formula; space group; theory; remark; result
YAsO2S; P3m1; r²SCAN; doubtful; direction-averaged hole mass mh (harmonic mean) 1.018 m_0
tetragonal CuScOTe; P4/nmm, no. 129; GGA-PBEsol; -; "direction-averaged hole mass mh (harmonic mean) 0.402 m_0; arithmetic mean of the Voigt and Reuss shear moduli 39.35 GPa; isotropic Young's modulus in the Voigt–Reuss–Hill (VRH) scheme 103.2 GPa; C11 181.6 GPa; C12 55.69 GPa"
monoclinic Sc3AsS2Se4; Cm, no. 8; r2SCAN+D3(BJ); -; direction-averaged hole mass mh (harmonic mean) 0.763 m_0
rhombohedral HgMgS2; R-3m, no. 166; GGA-PBEsol; -; "direction-averaged hole mass mh (harmonic mean) 0.952 m_0; C11 54.12 GPa; C12 26.65 GPa; C13 32.99 GPa; C33 196.0 GPa"